Relaxed structures from a DFT study of the etch step (*O)3Si(NH2) + H2O(g) → (*O)3Si(OH) + NH3(g) (H2O replacing NH2) on α-cristobalite SiO2(101) with 4.9 NH2 per nm²

They can include metastable forms, forms that only their symmetry keeps from distorting, and reference structures, such as a clean host or a free molecule. Many lattices were held, and may come from another functional. Learned potentials proposed many of the starting structures, and made any amorphous part.

A slab (26 H, 8 N, 57 O and 32 Si atoms), relaxed in r2SCAN+rVV10 with the first 40 atoms held:
123
Lattice="12.8567 0 0 -2.0524 12.6918 0 0 0 25" pbc="T T F"
H 7.08 2.814 6
H 3.353 5.987 6
H -0.375 9.16 6
H 8.755 12.333 6
H 1.73 0.184 6.474
H 10.859 3.357 6.474
H 7.132 6.53 6.474
H 3.405 9.703 6.474
O 5.86 1.102 7.332
O 2.133 4.275 7.332
O 11.262 7.448 7.332
O 7.535 10.621 7.332
Si 6.589 2.542 7.355
Si 2.862 5.715 7.355
Si -0.866 8.888 7.355
Si 8.264 12.061 7.355
Si 2.254 0.295 7.843
O 9.267 0.518 7.774
Si 11.383 3.467 7.843
O 5.539 3.691 7.774
Si 7.656 6.64 7.843
O 1.812 6.864 7.774
Si 3.929 9.813 7.843
O 10.941 10.037 7.774
O 0 2.816 7.898
O 9.129 5.989 7.898
O 5.402 9.162 7.898
O 1.675 12.335 7.898
Si 5.232 0.017 8.345
O 2.383 1.84 8.29
Si 1.505 3.19 8.345
O 11.512 5.013 8.29
Si 10.634 6.363 8.345
O 7.785 8.186 8.29
Si 6.907 9.536 8.345
O 4.058 11.358 8.29
O 7.806 2.577 8.414
O 4.078 5.75 8.414
O 0.351 8.923 8.414
O 9.481 12.096 8.414
Si 9.106 1.722 8.84
Si 5.374 4.888 8.843
Si 10.771 11.24 8.84
O 10.409 2.678 8.864
O 6.68 5.844 8.87
Si 1.651 8.065 8.851
O 2.955 9.019 8.871
O -0.771 12.183 8.871
O 5.334 0.611 9.847
O 1.569 3.815 9.83
O 10.675 6.987 9.836
O 6.899 10.17 9.843
O 8.905 1.132 10.314
O 5.142 4.269 10.316
O 10.49 10.653 10.316
O 1.469 7.482 10.352
Si 4.8 0.323 11.343
O 0.3 2.035 11.281
Si 1.024 3.478 11.305
O 9.412 5.18 11.258
Si 10.141 6.62 11.31
O 1.989 11.575 11.308
O 5.755 8.424 11.385
Si 6.432 9.906 11.373
O 3.722 1.484 11.685
O -0.04 4.62 11.719
O -0.208 10.117 11.675
O 11.014 0.597 11.832
Si 9.511 1.203 11.806
O 7.273 3.735 11.8
Si 5.795 4.381 11.787
O 9.074 7.727 11.8
Si -1.69 10.751 11.773
Si 2.054 7.603 11.854
O 3.555 7.017 11.95
O 5.428 11 11.957
O 5.931 5.935 12.219
Si 12.509 0.977 12.324
O 9.641 2.752 12.315
Si 8.774 4.11 12.295
Si 1.238 10.524 12.269
O -1.567 12.272 12.308
O 2.232 3.511 12.378
O 11.355 6.656 12.375
Si 5.094 7.317 12.354
O 2.087 9.142 12.367
O 7.725 9.916 12.359
O 5.934 0.349 12.482
O 8.564 0.388 12.773
Si 3.532 2.641 12.807
O 4.851 3.591 12.839
Si -0.205 5.795 12.822
Si 8.948 8.979 12.813
O 10.302 9.875 12.822
O 1.117 6.735 12.852
Si 5.13 12.173 13.135
H 4.194 9.83 13.729
N 1.173 11.224 13.834
N -0.202 1.652 13.887
N 8.838 4.817 13.863
H 0.985 12.224 13.886
H -0.416 2.641 13.999
H 8.284 5.664 13.956
N 5.146 7.919 13.96
N 4.056 10.788 14.056
H 3.042 10.995 14.057
N 3.245 1.975 14.342
H 6.091 8.073 14.306
N -0.468 5.139 14.372
N 8.594 8.347 14.372
H 0.636 10.742 14.543
H 8.593 4.196 14.626
H 4.631 7.381 14.647
H 12.272 1.131 14.664
H 2.301 1.991 14.701
H 11.426 5.087 14.681
H 9.25 7.648 14.704
H 8.062 0.611 14.809
O 5.342 12.612 14.768
H 4.351 10.818 15.027
H 3.953 1.937 15.056
H 0.164 5.348 15.128
H 8.464 9.034 15.105

A slab (26 H, 8 N, 57 O and 32 Si atoms), relaxed in r2SCAN+rVV10 with the first 40 atoms held:
123
Lattice="12.8567 0 0 -2.0524 12.6918 0 0 0 25" pbc="T T F"
H 7.08 2.814 6
H 3.353 5.987 6
H -0.375 9.16 6
H 8.755 12.333 6
H 1.73 0.184 6.474
H 10.859 3.357 6.474
H 7.132 6.53 6.474
H 3.405 9.703 6.474
O 5.86 1.102 7.332
O 2.133 4.275 7.332
O 11.262 7.448 7.332
O 7.535 10.621 7.332
Si 6.589 2.542 7.355
Si 2.862 5.715 7.355
Si -0.866 8.888 7.355
Si 8.264 12.061 7.355
Si 2.254 0.295 7.843
O 9.267 0.518 7.774
Si 11.383 3.467 7.843
O 5.539 3.691 7.774
Si 7.656 6.64 7.843
O 1.812 6.864 7.774
Si 3.929 9.813 7.843
O 10.941 10.037 7.774
O 0 2.816 7.898
O 9.129 5.989 7.898
O 5.402 9.162 7.898
O 1.675 12.335 7.898
Si 5.232 0.017 8.345
O 2.383 1.84 8.29
Si 1.505 3.19 8.345
O 11.512 5.013 8.29
Si 10.634 6.363 8.345
O 7.785 8.186 8.29
Si 6.907 9.536 8.345
O 4.058 11.358 8.29
O 7.806 2.577 8.414
O 4.078 5.75 8.414
O 0.351 8.923 8.414
O 9.481 12.096 8.414
Si 9.106 1.721 8.845
Si 5.374 4.89 8.841
Si 10.769 11.24 8.841
O 10.408 2.679 8.862
O 6.679 5.845 8.868
Si 1.651 8.064 8.853
O 2.955 9.02 8.871
O -0.771 12.18 8.871
O 1.549 3.816 9.829
O 10.685 7.008 9.826
O 6.956 10.137 9.848
O 5.311 0.608 9.851
O 8.911 1.139 10.324
O 5.137 4.277 10.314
O 10.455 10.68 10.322
O 1.481 7.48 10.356
O 0.159 2.141 11.307
Si 0.949 3.55 11.297
O 9.277 5.332 11.26
Si 10.089 6.723 11.291
Si 4.746 0.409 11.352
Si 6.425 10.002 11.366
O 1.892 11.682 11.37
O 5.579 8.611 11.463
O 3.712 1.623 11.639
O -0.077 4.747 11.651
O 9.072 7.9 11.712
O -0.29 10.185 11.725
Si 9.446 1.33 11.836
Si 5.747 4.476 11.794
Si 11.096 10.842 11.789
O 5.574 11.285 11.769
O 7.216 3.816 11.884
Si 1.992 7.665 11.879
O 10.916 0.651 11.973
O 5.89 6.055 12.125
O 3.492 7.107 12.089
O 9.657 2.906 12.206
Si 8.732 4.22 12.302
O 1.997 9.224 12.318
Si 1.145 10.614 12.317
O -1.622 12.375 12.274
Si 12.433 1.062 12.368
O 2.141 3.571 12.387
O 11.268 6.724 12.396
Si 5.049 7.413 12.41
O 7.632 9.943 12.45
O 5.866 0.427 12.506
Si 3.478 2.742 12.792
Si -0.277 5.864 12.806
Si 8.913 9.054 12.827
H 3.649 10.196 12.842
O 8.398 0.715 12.851
O 4.758 3.747 12.852
O 1.022 6.832 12.873
O 10.216 10.017 12.866
Si 5.117 12.253 13.058
N 4.028 10.724 13.624
N -0.204 1.722 13.93
N 8.866 4.87 13.89
N 1.099 11.26 13.899
H 8.341 5.728 14.039
N 5.232 7.908 14.046
H 1.006 12.271 13.978
H -0.397 2.714 14.051
H 4.584 10.045 14.147
H 3.225 10.993 14.197
N 3.213 2.022 14.309
N -0.536 5.142 14.327
H 6.207 7.977 14.335
N 8.626 8.317 14.353
H 2.259 2.005 14.647
H 8.633 4.222 14.634
H 11.352 5.067 14.618
H 0.506 10.809 14.582
H 12.281 1.203 14.714
H 4.735 7.344 14.726
H 9.36 7.686 14.659
O 5.398 12.279 14.72
H 8.108 0.262 14.907
H 3.898 2.06 15.045
H 0.077 5.354 15.098
H 8.428 8.961 15.111

A slab (26 H, 8 N, 57 O and 32 Si atoms), relaxed in r2SCAN+rVV10 with the first 40 atoms held:
123
Lattice="12.8567 0 0 -2.0524 12.6918 0 0 0 25" pbc="T T F"
H 7.08 2.814 6
H 3.353 5.987 6
H -0.375 9.16 6
H 8.755 12.333 6
H 1.73 0.184 6.474
H 10.859 3.357 6.474
H 7.132 6.53 6.474
H 3.405 9.703 6.474
O 5.86 1.102 7.332
O 2.133 4.275 7.332
O 11.262 7.448 7.332
O 7.535 10.621 7.332
Si 6.589 2.542 7.355
Si 2.862 5.715 7.355
Si -0.866 8.888 7.355
Si 8.264 12.061 7.355
Si 2.254 0.295 7.843
O 9.267 0.518 7.774
Si 11.383 3.467 7.843
O 5.539 3.691 7.774
Si 7.656 6.64 7.843
O 1.812 6.864 7.774
Si 3.929 9.813 7.843
O 10.941 10.037 7.774
O 0 2.816 7.898
O 9.129 5.989 7.898
O 5.402 9.162 7.898
O 1.675 12.335 7.898
Si 5.232 0.017 8.345
O 2.383 1.84 8.29
Si 1.505 3.19 8.345
O 11.512 5.013 8.29
Si 10.634 6.363 8.345
O 7.785 8.186 8.29
Si 6.907 9.536 8.345
O 4.058 11.358 8.29
O 7.806 2.577 8.414
O 4.078 5.75 8.414
O 0.351 8.923 8.414
O 9.481 12.096 8.414
Si 5.374 4.892 8.846
Si 10.774 11.24 8.842
Si 9.104 1.719 8.852
O 10.408 2.674 8.868
O 6.683 5.842 8.868
Si 1.652 8.068 8.857
O 2.959 9.018 8.867
O -0.774 12.189 8.868
O 5.27 0.632 9.842
O 1.546 3.812 9.83
O 10.655 6.979 9.841
O 6.994 10.168 9.823
O 8.897 1.145 10.348
O 5.135 4.317 10.334
O 10.509 10.663 10.321
O 1.476 7.524 10.373
O 5.675 8.404 11.234
Si 4.674 0.354 11.32
O 0.156 2.149 11.322
Si 0.95 3.559 11.303
O 9.333 5.259 11.325
Si 10.085 6.69 11.319
Si 6.373 9.865 11.271
O 1.821 11.64 11.273
O -0.066 4.765 11.648
O 5.296 11.014 11.604
O 3.672 1.554 11.721
O 9.038 7.849 11.741
Si 5.736 4.454 11.826
O -0.263 10.149 11.818
Si -1.726 10.817 11.803
Si 9.452 1.258 11.864
O 7.211 3.802 11.876
Si 2.01 7.689 11.893
O 10.936 0.631 11.967
O 3.501 7.084 12.054
O 5.868 6.005 12.279
O -1.594 12.364 12.264
O 5.871 0.326 12.416
Si 12.457 1.044 12.371
O 9.555 2.801 12.357
O 2.146 3.576 12.386
Si 8.711 4.18 12.363
O 11.278 6.734 12.409
Si 5.054 7.406 12.35
O 2.079 9.227 12.395
O 7.538 9.914 12.398
Si 1.204 10.601 12.363
O 8.454 0.433 12.834
Si 3.451 2.723 12.835
Si -0.26 5.879 12.813
Si 8.855 9.059 12.799
O 10.145 10.034 12.821
Si 5.122 12.129 12.771
O 4.769 3.67 12.853
O 1.039 6.846 12.879
N -0.194 1.688 13.938
N 8.816 4.848 13.94
N 5.237 8.191 13.875
N 1.211 11.312 13.884
H 0.86 12.249 14.016
H -0.384 2.68 14.07
H 8.29 5.707 14.075
H 4.986 10.383 14.098
H 6.208 8.201 14.191
O 4.966 11.353 14.192
N -0.518 5.142 14.326
N 8.549 8.377 14.347
N 3.14 2.173 14.404
H 2.188 1.897 14.612
H 11.379 5.09 14.645
H 4.668 7.816 14.625
H 12.299 1.161 14.721
H 8.591 4.213 14.696
H 9.27 7.738 14.667
H 1.36 10.803 14.748
H 3.827 1.666 14.94
H 2.607 8.979 14.931
H 0.129 5.288 15.085
H 8.385 9.052 15.086
N 2.585 9.491 15.808
H 3.378 10.124 15.789
H 2.723 8.83 16.563

A slab (26 H, 8 N, 57 O and 32 Si atoms), relaxed in r2SCAN+rVV10 with the first 40 atoms held:
123
Lattice="12.8567 0 0 -2.0524 12.6918 0 0 0 25" pbc="T T F"
H 7.08 2.814 6
H 3.353 5.987 6
H -0.375 9.16 6
H 8.755 12.333 6
H 1.73 0.184 6.474
H 10.859 3.357 6.474
H 7.132 6.53 6.474
H 3.405 9.703 6.474
O 5.86 1.102 7.332
O 2.133 4.275 7.332
O 11.262 7.448 7.332
O 7.535 10.621 7.332
Si 6.589 2.542 7.355
Si 2.862 5.715 7.355
Si -0.866 8.888 7.355
Si 8.264 12.061 7.355
Si 2.254 0.295 7.843
O 9.267 0.518 7.774
Si 11.383 3.467 7.843
O 5.539 3.691 7.774
Si 7.656 6.64 7.843
O 1.812 6.864 7.774
Si 3.929 9.813 7.843
O 10.941 10.037 7.774
O 0 2.816 7.898
O 9.129 5.989 7.898
O 5.402 9.162 7.898
O 1.675 12.335 7.898
Si 5.232 0.017 8.345
O 2.383 1.84 8.29
Si 1.505 3.19 8.345
O 11.512 5.013 8.29
Si 10.634 6.363 8.345
O 7.785 8.186 8.29
Si 6.907 9.536 8.345
O 4.058 11.358 8.29
O 7.806 2.577 8.414
O 4.078 5.75 8.414
O 0.351 8.923 8.414
O 9.481 12.096 8.414
Si 5.375 4.893 8.849
Si 9.104 1.719 8.853
O 10.41 2.672 8.868
O 6.682 5.845 8.869
Si 1.648 8.065 8.854
O 2.954 9.019 8.867
Si 10.779 11.238 8.852
O -0.772 12.192 8.867
O 5.271 0.657 9.822
O 1.542 3.823 9.827
O 10.672 7.009 9.82
O 6.944 10.171 9.824
O 5.155 4.326 10.348
O 8.9 1.155 10.357
O 1.444 7.499 10.355
O 10.574 10.676 10.354
Si 4.662 0.426 11.291
O 0.163 2.186 11.348
Si 0.947 3.602 11.305
O 9.308 5.352 11.319
Si 10.073 6.777 11.295
O 5.555 8.53 11.335
Si 6.344 9.942 11.299
O 1.837 11.697 11.324
O 3.64 1.628 11.628
O -0.071 4.807 11.644
O 9.043 7.973 11.638
O 5.328 11.156 11.63
Si 5.745 4.501 11.842
Si 9.465 1.341 11.862
O 7.221 3.864 11.944
Si 2.008 7.673 11.864
Si -1.718 10.85 11.862
O 10.933 0.691 11.998
O 3.482 7.03 11.988
O -0.242 10.209 11.983
O 9.569 2.89 12.306
O 5.838 6.049 12.296
O 2.122 9.228 12.297
O -1.612 12.402 12.305
O 5.864 0.459 12.373
Si 12.458 1.094 12.404
O 2.157 3.63 12.382
Si 8.733 4.28 12.391
O 11.272 6.805 12.376
Si 5.002 7.435 12.394
O 7.541 9.97 12.381
Si 1.279 10.609 12.387
Si 3.45 2.744 12.795
Si -0.287 5.929 12.801
Si 8.845 9.097 12.797
Si 5.109 12.267 12.79
O 8.452 0.57 12.886
O 4.791 3.671 12.873
O 1.019 6.89 12.883
O 10.149 10.058 12.873
N 1.505 11.268 13.946
N -0.184 1.748 13.965
N 8.912 4.935 13.95
N 5.231 8.083 13.954
H -0.37 2.742 14.09
H 6.364 2.786 14.132
H 8.782 5.938 14.065
H 5.057 9.076 14.094
H 1.311 12.26 14.073
H 7.6 1.925 14.289
N 3.205 2.005 14.307
N -0.556 5.178 14.307
N 8.594 8.351 14.308
N 4.854 11.514 14.298
H 3.867 11.394 14.519
H 2.239 1.921 14.603
H 11.32 5.063 14.554
H 7.618 8.226 14.56
H 8.429 4.426 14.684
H 4.897 7.555 14.749
H 1.157 10.745 14.738
H 12.313 1.23 14.755
O 7.036 2.538 14.782
H 3.827 2.201 15.077
H -0.01 5.468 15.104
H 9.142 8.653 15.099
H 5.349 11.879 15.1

A slab (26 H, 8 N, 57 O and 32 Si atoms), relaxed in r2SCAN+rVV10 with the first 40 atoms held:
123
Lattice="12.8567 0 0 -2.0524 12.6918 0 0 0 25" pbc="T T F"
H 7.08 2.814 6
H 3.353 5.987 6
H -0.375 9.16 6
H 8.755 12.333 6
H 1.73 0.184 6.474
H 10.859 3.357 6.474
H 7.132 6.53 6.474
H 3.405 9.703 6.474
O 5.86 1.102 7.332
O 2.133 4.275 7.332
O 11.262 7.448 7.332
O 7.535 10.621 7.332
Si 6.589 2.542 7.355
Si 2.862 5.715 7.355
Si -0.866 8.888 7.355
Si 8.264 12.061 7.355
Si 2.254 0.295 7.843
O 9.267 0.518 7.774
Si 11.383 3.467 7.843
O 5.539 3.691 7.774
Si 7.656 6.64 7.843
O 1.812 6.864 7.774
Si 3.929 9.813 7.843
O 10.941 10.037 7.774
O 0 2.816 7.898
O 9.129 5.989 7.898
O 5.402 9.162 7.898
O 1.675 12.335 7.898
Si 5.232 0.017 8.345
O 2.383 1.84 8.29
Si 1.505 3.19 8.345
O 11.512 5.013 8.29
Si 10.634 6.363 8.345
O 7.785 8.186 8.29
Si 6.907 9.536 8.345
O 4.058 11.358 8.29
O 7.806 2.577 8.414
O 4.078 5.75 8.414
O 0.351 8.923 8.414
O 9.481 12.096 8.414
Si 9.104 1.72 8.849
Si 5.377 4.892 8.849
Si 1.648 8.065 8.85
O 10.409 2.674 8.867
O 6.68 5.849 8.867
O 2.955 9.018 8.868
Si 10.78 11.239 8.853
O -0.772 12.192 8.868
O 5.278 0.653 9.821
O 1.551 3.814 9.832
O 10.671 6.998 9.825
O 6.916 10.171 9.832
O 8.899 1.146 10.346
O 5.175 4.314 10.342
O 1.429 7.5 10.348
O 10.583 10.671 10.354
Si 4.66 0.437 11.288
O 0.16 2.166 11.328
Si 0.948 3.58 11.308
O 9.29 5.344 11.327
Si 10.072 6.759 11.299
O 5.553 8.518 11.347
Si 6.337 9.933 11.316
O 1.855 11.695 11.334
O 3.639 1.639 11.607
O -0.072 4.79 11.637
O 9.049 7.961 11.642
O 5.314 11.12 11.718
Si 9.482 1.324 11.845
Si 5.747 4.47 11.847
Si 2.009 7.658 11.848
O 3.481 7.003 11.94
Si -1.704 10.842 11.861
O 10.946 0.661 11.961
O 7.222 3.826 11.96
O -0.227 10.2 11.983
O 9.6 2.877 12.279
O 5.869 6.03 12.277
O 2.138 9.211 12.297
O -1.599 12.391 12.31
O 5.862 0.483 12.37
Si 12.46 1.079 12.391
O 2.124 3.592 12.418
Si 8.735 4.244 12.38
O 11.27 6.781 12.382
Si 4.999 7.388 12.365
O 7.546 9.955 12.389
Si 1.296 10.597 12.385
Si 3.445 2.729 12.809
Si -0.28 5.91 12.795
Si 8.856 9.088 12.796
Si 5.109 12.317 12.8
O 8.486 0.547 12.861
O 4.747 3.7 12.852
O 1.024 6.876 12.871
O 10.163 10.044 12.87
N -0.219 1.741 13.95
N 8.928 4.892 13.948
N 5.174 7.995 13.962
N 1.525 11.246 13.951
H -0.386 2.738 14.068
H 8.748 5.886 14.071
H 4.71 8.88 14.137
H 1.333 12.242 14.067
N 3.235 1.972 14.303
N -0.541 5.169 14.306
N 8.598 8.352 14.313
N 4.76 11.787 14.395
H 3.836 11.363 14.483
H 11.341 5.071 14.577
H 7.625 8.248 14.581
H 12.266 1.229 14.738
H 2.304 1.907 14.688
H 8.525 4.372 14.716
H 4.934 7.348 14.703
H 1.13 10.736 14.73
H 5.462 11.253 14.889
H 3.989 1.915 14.98
H 0.046 5.409 15.09
H 9.175 8.618 15.096
H 6.24 0.709 15.332
O 5.848 1.485 15.788
H 6.082 1.367 16.712

A slab (26 H, 8 N, 57 O and 32 Si atoms), relaxed in r2SCAN+rVV10 with the first 40 atoms held:
123
Lattice="12.8567 0 0 -2.0524 12.6918 0 0 0 25" pbc="T T F"
H 7.08 2.814 6
H 3.353 5.987 6
H -0.375 9.16 6
H 8.755 12.333 6
H 1.73 0.184 6.474
H 10.859 3.357 6.474
H 7.132 6.53 6.474
H 3.405 9.703 6.474
O 5.86 1.102 7.332
O 2.133 4.275 7.332
O 11.262 7.448 7.332
O 7.535 10.621 7.332
Si 6.589 2.542 7.355
Si 2.862 5.715 7.355
Si -0.866 8.888 7.355
Si 8.264 12.061 7.355
Si 2.254 0.295 7.843
O 9.267 0.518 7.774
Si 11.383 3.467 7.843
O 5.539 3.691 7.774
Si 7.656 6.64 7.843
O 1.812 6.864 7.774
Si 3.929 9.813 7.843
O 10.941 10.037 7.774
O 0 2.816 7.898
O 9.129 5.989 7.898
O 5.402 9.162 7.898
O 1.675 12.335 7.898
Si 5.232 0.017 8.345
O 2.383 1.84 8.29
Si 1.505 3.19 8.345
O 11.512 5.013 8.29
Si 10.634 6.363 8.345
O 7.785 8.186 8.29
Si 6.907 9.536 8.345
O 4.058 11.358 8.29
O 7.806 2.577 8.414
O 4.078 5.75 8.414
O 0.351 8.923 8.414
O 9.481 12.096 8.414
Si 9.104 1.72 8.849
Si 5.377 4.892 8.849
Si 1.648 8.066 8.849
O 10.409 2.673 8.867
O 6.681 5.849 8.867
O 2.955 9.018 8.869
Si 10.78 11.239 8.852
O -0.772 12.192 8.868
O 5.278 0.653 9.821
O 1.55 3.813 9.833
O 10.672 6.999 9.824
O 6.919 10.17 9.833
O 8.897 1.147 10.346
O 5.174 4.315 10.342
O 1.426 7.5 10.346
O 10.582 10.671 10.354
Si 4.661 0.433 11.289
O 0.164 2.161 11.327
Si 0.949 3.576 11.309
O 9.294 5.338 11.319
Si 10.072 6.755 11.297
O 5.554 8.513 11.343
Si 6.338 9.928 11.315
O 1.856 11.69 11.33
O 3.64 1.633 11.612
O -0.073 4.783 11.642
O 9.047 7.954 11.643
O 5.315 11.115 11.715
Si 9.48 1.322 11.845
Si 5.746 4.468 11.847
Si 2.007 7.656 11.846
O 3.48 7 11.934
Si -1.706 10.838 11.86
O 10.945 0.66 11.958
O 7.222 3.828 11.958
O -0.228 10.198 11.982
O 9.597 2.874 12.284
O 5.866 6.028 12.28
O 2.138 9.208 12.296
O -1.603 12.386 12.315
O 5.862 0.475 12.373
Si 12.458 1.076 12.39
O 2.126 3.589 12.418
Si 8.736 4.244 12.376
O 11.269 6.776 12.382
Si 4.996 7.386 12.362
O 7.543 9.947 12.392
Si 1.296 10.595 12.383
Si 3.445 2.725 12.812
Si -0.281 5.908 12.796
Si 8.855 9.081 12.797
Si 5.11 12.31 12.799
O 8.486 0.542 12.861
O 4.749 3.695 12.853
O 1.024 6.873 12.869
O 10.163 10.036 12.867
N -0.223 1.741 13.948
N 8.931 4.899 13.941
N 1.528 11.244 13.948
N 5.165 8 13.957
H -0.396 2.737 14.067
H 8.735 5.891 14.06
H 4.701 8.888 14.121
H 1.333 12.239 14.067
N 3.232 1.97 14.306
N -0.542 5.173 14.31
N 8.598 8.35 14.315
N 4.764 11.772 14.392
H 3.839 11.35 14.479
H 11.341 5.083 14.586
H 7.629 8.262 14.602
H 12.269 1.226 14.737
H 2.3 1.916 14.692
H 8.533 4.377 14.711
H 4.911 7.36 14.7
H 1.138 10.731 14.728
H 5.465 11.229 14.88
H 3.982 1.909 14.985
H 0.052 5.407 15.09
H 9.204 8.573 15.088
H 6.225 0.67 15.334
O 5.813 1.432 15.796
H 6.166 1.397 16.688

A slab (26 H, 8 N, 57 O and 32 Si atoms), relaxed in r2SCAN+rVV10 with the first 40 atoms held:
123
Lattice="12.8567 0 0 -2.0524 12.6918 0 0 0 25" pbc="T T F"
H 7.08 2.814 6
H 3.353 5.987 6
H -0.375 9.16 6
H 8.755 12.333 6
H 1.73 0.184 6.474
H 10.859 3.357 6.474
H 7.132 6.53 6.474
H 3.405 9.703 6.474
O 5.86 1.102 7.332
O 2.133 4.275 7.332
O 11.262 7.448 7.332
O 7.535 10.621 7.332
Si 6.589 2.542 7.355
Si 2.862 5.715 7.355
Si -0.866 8.888 7.355
Si 8.264 12.061 7.355
Si 2.254 0.295 7.843
O 9.267 0.518 7.774
Si 11.383 3.467 7.843
O 5.539 3.691 7.774
Si 7.656 6.64 7.843
O 1.812 6.864 7.774
Si 3.929 9.813 7.843
O 10.941 10.037 7.774
O 0 2.816 7.898
O 9.129 5.989 7.898
O 5.402 9.162 7.898
O 1.675 12.335 7.898
Si 5.232 0.017 8.345
O 2.383 1.84 8.29
Si 1.505 3.19 8.345
O 11.512 5.013 8.29
Si 10.634 6.363 8.345
O 7.785 8.186 8.29
Si 6.907 9.536 8.345
O 4.058 11.358 8.29
O 7.806 2.577 8.414
O 4.078 5.75 8.414
O 0.351 8.923 8.414
O 9.481 12.096 8.414
Si 9.105 1.721 8.847
Si 5.377 4.892 8.848
O 10.409 2.674 8.867
O 6.681 5.848 8.868
Si 1.648 8.066 8.852
O 2.955 9.018 8.868
Si 10.78 11.239 8.853
O -0.772 12.192 8.867
O 5.272 0.657 9.819
O 1.554 3.822 9.828
O 10.671 6.992 9.827
O 6.911 10.171 9.834
O 8.903 1.142 10.341
O 5.174 4.311 10.342
O 1.433 7.502 10.351
O 10.584 10.671 10.354
Si 4.672 0.419 11.29
O 0.194 2.158 11.328
Si 0.961 3.581 11.306
O 9.293 5.34 11.339
Si 10.077 6.754 11.303
O 5.572 8.497 11.344
Si 6.343 9.921 11.321
O 1.881 11.672 11.333
O 3.63 1.601 11.628
O -0.068 4.776 11.648
O 9.056 7.957 11.645
O 5.31 11.094 11.742
Si 9.5 1.316 11.835
Si 5.759 4.46 11.84
O 10.969 0.662 11.938
O 3.488 6.997 11.937
Si 2.014 7.651 11.853
Si -1.695 10.835 11.859
O 7.232 3.814 11.958
O -0.217 10.193 11.969
O 9.613 2.867 12.273
O 5.86 6.011 12.293
O 2.142 9.2 12.313
O -1.584 12.383 12.312
O 5.886 0.484 12.358
Si 12.478 1.072 12.385
O 2.156 3.606 12.398
Si 8.747 4.233 12.388
O 11.279 6.774 12.382
Si 5.004 7.382 12.37
O 7.556 9.949 12.387
Si 1.303 10.588 12.389
O 8.512 0.528 12.845
Si 3.449 2.715 12.805
Si -0.276 5.902 12.803
Si 8.865 9.083 12.801
Si 5.125 12.308 12.81
O 4.788 3.645 12.852
O 1.033 6.861 12.872
O 10.175 10.037 12.869
N -0.204 1.737 13.944
N 1.515 11.251 13.949
N 8.924 4.859 13.962
N 5.183 8.003 13.957
H -0.391 2.73 14.065
H 8.731 5.848 14.101
H 4.778 8.919 14.117
H 1.312 12.244 14.066
H 6.143 2.509 14.217
N 3.241 1.983 14.318
N -0.538 5.166 14.315
N 8.611 8.353 14.318
N 4.788 11.856 14.418
H 11.345 5.06 14.583
H 7.642 8.25 14.601
H 3.854 11.491 14.587
H 12.293 1.218 14.733
H 2.303 1.938 14.695
H 8.53 4.316 14.722
H 4.92 7.387 14.716
H 1.14 10.736 14.735
H 6.535 1.251 14.992
H 3.968 2.074 15.017
H 5.489 11.403 14.986
O 6.308 2.189 15.114
H 0.041 5.417 15.1
H 9.208 8.587 15.095

A slab (23 H, 7 N, 57 O and 32 Si atoms), relaxed in r2SCAN+rVV10 with the first 40 atoms held:
119
Lattice="12.8567 0 0 -2.0524 12.6918 0 0 0 25" pbc="T T F"
H 7.08 2.814 6
H 3.353 5.987 6
H -0.375 9.16 6
H 8.755 12.333 6
H 1.73 0.184 6.474
H 10.859 3.357 6.474
H 7.132 6.53 6.474
H 3.405 9.703 6.474
O 5.86 1.102 7.332
O 2.133 4.275 7.332
O 11.262 7.448 7.332
O 7.535 10.621 7.332
Si 6.589 2.542 7.355
Si 2.862 5.715 7.355
Si -0.866 8.888 7.355
Si 8.264 12.061 7.355
Si 2.254 0.295 7.843
O 9.267 0.518 7.774
Si 11.383 3.467 7.843
O 5.539 3.691 7.774
Si 7.656 6.64 7.843
O 1.812 6.864 7.774
Si 3.929 9.813 7.843
O 10.941 10.037 7.774
O 0 2.816 7.898
O 9.129 5.989 7.898
O 5.402 9.162 7.898
O 1.675 12.335 7.898
Si 5.232 0.017 8.345
O 2.383 1.84 8.29
Si 1.505 3.19 8.345
O 11.512 5.013 8.29
Si 10.634 6.363 8.345
O 7.785 8.186 8.29
Si 6.907 9.536 8.345
O 4.058 11.358 8.29
O 7.806 2.577 8.414
O 4.078 5.75 8.414
O 0.351 8.923 8.414
O 9.481 12.096 8.414
Si 9.105 1.721 8.847
O 10.409 2.675 8.868
Si 5.376 4.892 8.851
O 6.681 5.847 8.868
Si 1.649 8.066 8.851
O 2.957 9.016 8.867
Si 10.779 11.238 8.853
O -0.773 12.192 8.867
O 5.279 0.645 9.832
O 1.537 3.821 9.827
O 10.67 7.001 9.823
O 6.94 10.162 9.832
O 8.902 1.148 10.344
O 5.17 4.32 10.348
O 1.435 7.5 10.35
O 10.563 10.675 10.352
O 1.82 11.642 11.249
Si 4.64 0.372 11.287
O 0.144 2.167 11.323
Si 0.935 3.58 11.301
O 9.289 5.344 11.32
Si 10.07 6.762 11.296
O 5.578 8.48 11.326
Si 6.346 9.903 11.304
O 3.625 1.575 11.643
O 9.042 7.959 11.644
O -0.081 4.784 11.651
O 5.306 11.087 11.667
Si 9.47 1.326 11.847
Si 5.737 4.464 11.857
Si 2.012 7.665 11.853
Si -1.717 10.839 11.857
O 10.933 0.665 11.99
O 7.218 3.833 11.968
O 3.481 7.002 11.951
O -0.245 10.198 11.959
O 9.586 2.875 12.293
O 5.841 6.013 12.323
O 2.148 9.217 12.292
O -1.607 12.391 12.305
O 5.823 0.376 12.403
Si 12.456 1.078 12.392
O 2.136 3.585 12.381
Si 8.734 4.252 12.379
O 11.268 6.784 12.378
Si 4.997 7.393 12.378
O 7.532 9.944 12.4
Si 1.275 10.585 12.37
O 8.448 0.546 12.839
Si 3.435 2.708 12.797
Si -0.282 5.918 12.799
Si 8.85 9.083 12.802
Si 5.112 12.257 12.767
O 4.754 3.654 12.856
O 1.023 6.879 12.868
O 10.147 10.049 12.868
N -0.187 1.744 13.947
N 8.94 4.911 13.94
N 5.181 8.056 13.947
N 1.396 11.206 13.945
H -0.373 2.736 14.079
H 8.753 5.904 14.064
H 4.855 9.009 14.07
H 1.137 12.179 14.09
N 3.176 1.993 14.315
N -0.538 5.183 14.317
N 8.6 8.348 14.319
O 4.9 11.597 14.253
H 2.265 11.027 14.432
H 2.214 1.926 14.626
H 11.339 5.073 14.564
H 7.631 8.254 14.605
H 12.349 1.216 14.746
H 8.577 4.392 14.728
H 4.849 7.492 14.719
H 5.69 11.583 14.798
H 3.824 2.134 15.073
H 0.001 5.509 15.105
H 9.204 8.579 15.092
